Compound  Space group  Theory  Remark  Formation energy per atom [eV per atom]  experimental value
PbHgSeTe  Cm  PBEsol  -  -0.23  -
YRhF₆  R3̄  PBEsol  -  -2.78  -
TaRhAu₂  P4/mmm  WC  doubtful: it includes the strain energy of another functional's geometry  0.01  -
MgMnSi  P4/nmm  LDA  not the ground state; doubtful: it includes the strain energy of another functional's geometry  -0.21  -
B2Al4N3As3  P3m1  LDA  doubtful: it includes the strain energy of another functional's geometry  -0.45  -
ordered Cs₀.₄Li₀.₆I  C2/m  r2SCAN  -  -1.67  -
TiVMoRu  F4̄3m  RPA@r²SCAN  -  -0.33  -
AuAgSn  F4̄3m  PET-OMAD-S (machine-learned potential)  -  -0.07  -
Zr₂ZnN  R3̄m  LDA  -  -1.20  -
NbPt  P4/nmm  LDA  -  -0.42  -
LiBa₂AgP₂  P6̄m2  vdW-DF-cx  -  -0.95  -
MgAl₂O₄ spinel  -  LAK  doubtful: it includes the strain energy of another functional's geometry  -3.30  formation enthalpy = -2299.3 kJ/mol (spinel, 298 K)
LuScGe2O7  C2  HSE06  -  -2.69  -
Zr₄GaSnN₂  P6̄m2  rev-vdW-DF2  doubtful: it includes the strain energy of another functional's geometry  -1.27  -
TiV2CN2  P3m1  HSE06  -  -0.96  -
PbSn₅S₆  C2/m  MS-B86bl  doubtful: it includes the strain energy of another functional's geometry  -0.30  -
CaMg₂In₂N₄  Cm  PET-MAD-S 1.6 (machine-learned potential)  -  -0.55  -
Rh₅Sb₃  Cmmm  N12  -  -0.43  -
ordered Hg₀.₂₅Mg₀.₇₅S  P4̄m2  LDA  -  -1.21  -
TlCdRhBr₆  P312  r2SCAN  -  -0.92  -
ordered Zn₀.₇₅Hg₀.₂₅S₀.₇₅Te₀.₂₅  Pmm2  PET-MAD-S 1.6 (machine-learned potential)  -  -0.71  -
Pt₃Se₂  R32  HSE06  doubtful: it includes the strain energy of another functional's geometry  -0.18  -
SrPtAs₂  P2/m  r2SCAN  -  -0.95  -
BaAg₂Al₃  P6/mmm  r2SCAN  -  -0.26  -
BeCdSSe  R3m  r2SCAN  -  -0.74  -
Mg₂Co₃In  Cmmm  optB88-vdW  doubtful: it includes the strain energy of another functional's geometry  0.11  -
ZnBr₃  C2  GAM  -  -0.76  -
SrScInO₄  Cmc2₁  r2SCAN  -  -2.90  -
Y₂IrAgC  P4/mmm  LDA  -  -0.55  -
CdZn₅S₄Te₂  Cm  r²SCAN+rVV10  -  -0.78  -
ordered In₀.₈Ga₀.₂P₀.₄Sb₀.₆  R3m  LDA  -  -0.12  -
ordered Ga₀.₄Sc₀.₆N  R3m  r²SCAN+D3(BJ)-ATM  doubtful: it includes the strain energy of another functional's geometry  -1.33  -